Computed values

Calculations on a Si dangling bond (backed by one Ge, one O and one Si) with added F near the interface of SiO2 on Si0.5Ge0.5(001) strained to Si (0.7 Å into the Si0.5Ge0.5 from interface 2) with HISS (remark: one site in one model; the site was built around H, so may be tight; a lower structure may be missing; not checked against measurements) yield a binding energy (positive if bound) relative to a free F atom (charge 0 before and after) of 5.71 eV, a binding energy (positive if bound) relative to a free F atom (Fermi level at the VBM of Si0.5Ge0.5) of 5.50 eV, a binding energy (positive if bound) relative to a free F atom (Fermi level at mid-gap of Si0.5Ge0.5) of 5.71 eV and a binding energy (positive if bound) relative to a free F atom (Fermi level at the CBM of Si0.5Ge0.5) of 5.71 eV. With DFT-HSE06, we obtain for an O vacancy with added F near the Al₂O₃/As-terminated In₀.₅Ga₀.₅As(001) interface (5.2 Å inside the amorphous Al₂O₃ layer from interface 1, the top As-terminated (001) In₀.₅Ga₀.₅As face) (remark: one site in one model; a lower structure may be missing; not checked against measurements) a binding energy (positive if bound) relative to a free F atom (Fermi level at the VBM of In0.5Ga0.5As) of 5.74 eV, a binding energy (positive if bound) relative to a free F atom (Fermi level at mid-gap of In0.5Ga0.5As) of 6.00 eV and a binding energy (positive if bound) relative to a free F atom (Fermi level at the CBM of In0.5Ga0.5As) of 6.26 eV. With DFT-r2SCAN, we obtain for an O vacancy with added F near the interface of amorphous La2O3 on amorphous SiO2 (3.1 Å into the amorphous La2O3 from interface 1) (remark: one site in one model; a lower electronic state wasn't relaxed; not checked against measurements) a binding energy (positive if bound) relative to a free F atom (charge -1 before and after) of 7.20 eV and a binding energy (positive if bound) relative to a free F atom (Fermi level at the CBM of amorphous La2O3) of 7.20 eV. Calculations on an O vacancy with added F near the interface of amorphous Hf0.5Zr0.5O2 on amorphous SiO2 (1.2 Å into the amorphous Hf0.5Zr0.5O2 from interface 1) with HISS (remark: one site in one model; not checked against measurements) yield a binding energy (positive if bound) relative to a free F atom (charge +1 before and after) of 6.99 eV and a binding energy (positive if bound) relative to a free F atom (Fermi level at the CBM of amorphous Hf0.5Zr0.5O2) of 5.25 eV.